## Ba4Bi3 (space group I-43d)
PBEsol results
bulk modulus: 28 GPa

## Ge2VO6 (space group P42/mnm, no. 136)
r2SCAN+U results
bulk modulus: 256 GPa

## BiFeS3 (space group Pcca, no. 54)
r2SCAN+rVV10 results
bulk modulus: 41 GPa

## Ni7Ga2O10 (space group P-1)
r2SCAN+U results
bulk modulus: 188 GPa